| Formula | Symmetry | Case | Theory | Result |
|---|---|---|---|---|
| ordered Cd₀.₈Zn₀.₂Se₀.₂Te₀.₈ | I4̄m2, #119 | - | DFT-r2SCAN | hole mass (harmonic mean over directions) 0.218 m_e |
| ordered InSb₀.₅As₀.₅ | P4̄m2, #115 | under uniaxial strain of +1% in the [110] direction | DFT-PBEsol | energy relative to the unstrained cell 0.292 meV/atom; uniaxial stress, positive in tension 0.360 GPa |
| VW4Ge3 | I4/mcm | - | PET-OMAD-S (machine-learned potential) | energy of formation 0.00 eV per atom |
| tantalum phosphide | Cmcm, #63 | (001) plane strained biaxially by +1% | DFT-r2SCAN | reflectance at 589 nm 49.65 %; refractive index at 589 nm 3.337; extinction coefficient at 589 nm 2.775; refractive index at 193 nm 2.182; extinction coefficient at 193 nm 2.496 |
| Ba2SrMoO6 | Fm-3m | - | DFT-PBEsol | density 5.885 g/cm³; mean distance to the nearest neighbour 2.183 Å; lattice constant a 8.552 Å; mean distance from the Sr site to its 6 nearest neighbours 2.362 Å |
| CaRuPb₂O₆ | R3, #146 | R3 ordering, 43% unlike pairs | DFT-PBEsol | net moment 0.18 μB per atom |
| Au₃Mg₄ | I4/mmm, #139 | (110) plane strained biaxially by +3.6% | WC | computed band gap 0.00 eV |
| Ag2HfSeO6 | R3 | - | DFT-HSE06 | onset of strong absorption (10 per μm) 4.030 eV; reflectance at 589 nm 11.36 %; refractive index at 589 nm 2.017; extinction coefficient at 589 nm 0.009; refractive index at 193 nm 2.124; extinction coefficient at 193 nm 0.438 |